First-principles data

r2SCAN meta-GGA run on Th2Ru2Pb (space group Cmmm) finished: formation energy = -0.5 eV/atom
r2SCAN meta-GGA run on cubic Pa4Na3RbO12 (space group Im-3, #204) finished: formation energy = -3.3 eV/atom
r2SCAN meta-GGA run on tetragonal strontium zincate (space group I-42d, #122) finished: formation energy = -2.2 eV/atom
r2SCAN meta-GGA run on orthorhombic Ag5Sb (space group Cmmm, #65) finished: formation energy = 0.0 eV/atom
r2SCAN+U run on tetragonal TlFeAs2O8 (space group I-4m2, #119) finished: formation energy = -1.3 eV/atom
r2SCAN meta-GGA run on Th2CF2 (space group P-3m1) finished: formation energy = -2.4 eV/atom
r2SCAN+rVV10 run on tetragonal PaHg2Cl5 (space group I4/mmm, #139) finished: formation energy = -1.6 eV/atom
r2SCAN+rVV10 run on Cs2PbHg2Te4 (space group C2/m) finished: formation energy = -0.7 eV/atom
r2SCAN meta-GGA run on hexagonal Pd6La2Si3 (space group P-62m, #189) finished: formation energy = -0.9 eV/atom
r2SCAN+rVV10 run on monoclinic NpMgTl2Se4 (space group P2/m, #10) finished: formation energy = -1.2 eV/atom
r2SCAN+rVV10 run on triclinic C15H15N5O2 (space group P-1, #2) finished: formation energy = -0.1 eV/atom
r2SCAN meta-GGA run on Ag3S2Br2 (space group C2/m) finished: formation energy = -0.3 eV/atom
r2SCAN meta-GGA run on hexagonal Zr5GeBi3 (space group P6_3/mcm, #193) finished: formation energy = -0.6 eV/atom
r2SCAN+U+rVV10 run on monoclinic V2TlRb3Cl9 (space group C2/m, #12) finished: formation energy = -1.8 eV/atom
r2SCAN+rVV10 run on triclinic C7H10OS4Si (space group P-1, #2) finished: formation energy = -0.1 eV/atom
r2SCAN meta-GGA run on monoclinic AgIr2Ca8 (space group Cm, #8) finished: formation energy = -0.3 eV/atom
r2SCAN meta-GGA run on tetragonal Mo5VTi2 (space group I4/mmm, #139) finished: formation energy = -0.1 eV/atom
r2SCAN+rVV10 run on triclinic C12H26N2O10 (space group P-1, #2) finished: formation energy = -0.6 eV/atom
r2SCAN meta-GGA run on tetragonal Zn2AgIr (space group P4/mmm, #123) finished: formation energy = -0.2 eV/atom
r2SCAN+rVV10 run on monoclinic C2H6CuISe (space group P2_1/c, #14) finished: formation energy = -0.2 eV/atom
r2SCAN meta-GGA run on NaCuIn2S4 (space group I-4) finished: formation energy = -0.8 eV/atom
r2SCAN meta-GGA run on tetragonal Y2CaAs2 (space group P4/mbm, #127) finished: formation energy = -1.3 eV/atom
r2SCAN+rVV10 run on orthorhombic ThScCsSe5 (space group Cmcm, #63) finished: formation energy = -1.8 eV/atom
r2SCAN meta-GGA run on cubic AgRhYLa (space group F-43m, #216) finished: formation energy = -0.5 eV/atom